Simulation summary

The band of the twist of CH2 bonded to C and three Ru (one mode per cell) at the reacting site after the step ZnEt2 → ZnEt* + Et* on clean Ru(0001) surface (A_cell = 1.0 nm²) was studied in rev-vdW-DF2 (remark: not checked against measurements; the product may have lower forms), where its I_IR per cell (E ⊥ surface) equals 0.0 km/mol.
Within r2SCAN ΔSCF on r2SCAN+rVV10 geometries, a surface Ta atom (bonded to 10 Ta, and to 2 Cl of the adsorbate; 0.1 Å above the adsorbate-free surface's top heavy atom) beside the adsorbed product of the step HfCl4 → HfCl3* + Cl* on clean Ta(110) surface (surface concentration Γ = 0.81 nm⁻²) (remark: its lab check passed, but had no case like this; the product may have lower forms) is found to have a Ta 4f7/2 binding energy (referenced to the Fermi level, calibrated to one measured line) of 22.31 eV, an E_B(Ta 4f7/2) − E_B(substrate Ta 4f7/2) of 0.74 eV, a Ta 4f7/2 BE shift from the substrate line (initial-state part only) of 0.87 eV and a final-state contribution to the Ta 4f7/2 core-level shift relative to the substrate peak of -0.13 eV.
A Pd dopant on a Ge site in ordered GeSe₀.₇₅S₀.₂₅ [#2] (at the 2i position of the ordered alloy, a site surrounded by 1 S and 2 Se atoms at 2.53 Å on average) was studied in DD-RSH-CAM (remark: may be too deep), where its no-phonon line energy for hole trapping by the defect in charge state -2 equals 0.89 eV.
Within RPBE, the Si vacancy in the terminating Si layer of C11b WSi₂(101) (unreconstructed, termination with the lowest surface energy) (remark: the same calculation in r2SCAN missed its lab check on pure metals' adatoms; this ideal face wouldn't be stable in equilibrium) is found to have an E_m∥, migration barrier in the [010] direction of 1.04 eV and a hopping barrier across [010] of 1.37 eV.
Within PBEsol (partly with r2SCAN force constants) + T-matrix and Boltzmann transport, interstitial Zn in AlSb [F-43m] (neutral, 1e20 defects/cm³) (remark: the same calculation in r2SCAN missed its lab check) is found to have a lattice thermal conductivity (LTC) at T = 200 K of 28.8 W/(m K), a lattice thermal conductivity (LTC) at T = 400 K of 16.3 W/(m K) and a lattice thermal conductivity (LTC) at T = 600 K of 11.3 W/(m K).
Within PBEsol + harmonic transition-state theory on rescaled r2SCAN geometries and vibrations, B migration by the interstitial mechanism in Ta2AlC [P63/mmc] (at rest B takes a site of C and pushes that atom out, in the slowest direction, along [001]) (remark: not checked against measurements; the lowest interstitial has a host atom off its site, which may take a high barrier to reach; in the undisturbed crystal it would dissolve less, bind to vacancies more strongly and perhaps move faster; most of the impurity would be trapped at vacancies, so a measured diffusivity would be lower; reaching this path from the most stable site may cost more) is found to have a log₁₀ D (D in m²/s) at 100 °C of -60.4, a log₁₀ D (D in m²/s) at 400 °C of -36.1, a log₁₀ D (D in m²/s) at 800 °C of -24.9, an effective activation energy of diffusivity, −k_B d(ln D)/d(1/T), at 400 °C of 4.04 eV and a log₁₀[D₀/(m² s⁻¹)] at 400 °C of -5.9.
N on O's site next to interstitial H in MgO [Fm-3m] (charge -1, spin 1/2, about Cs symmetry, nucleus: Mg with 1 H at 1.87 Å and 6 O at 2.07 to 2.19 Å, 1.87 Å from the atom with the most spin) was studied in HSE06 (remark: this charge is never the stable one; the isotropic part lacks core polarization), where its smallest-magnitude principal value of the ²⁵Mg hyperfine tensor equals 0.68 MHz, its principal value of A(²⁵Mg) with the second-largest magnitude equals 2.84 MHz and its ²⁵Mg principal hyperfine coupling constant of largest magnitude equals 2.84 MHz.
Substitutional Mg in C [#227] (neutral charge state, spin magnetic moment 2 μ_B) was studied in r²SCAN (remark: rough, as its spin state depends on the k-points), where its Mg off-site displacement Δr equals 0.02 angstrom.